* (010) plutonium surface [Fddd], 12.4 Å film: r²SCAN mean nearest-neighbour (NN) spacing 2.340 Å, vertical distance between the film's topmost and bottommost nuclei 10.90 Å, shortest nearest-neighbor distance 2.288 Å